With DD-PBE0, we obtain for oxygen vacancy occupied by one hydrogen atom in low-density amorphous InGaZnO4 (ρ = 5.53 g/cm³) (E_F at the CBM, chemical potentials referenced to ½O2 and ½H2) (remark: a learned potential made the glass; not checked against measurements; some of its traps are shallow in r2SCAN, and may ionise in a larger cell) a std. dev. of formation energy over sites, q = -1 of 0.50 eV.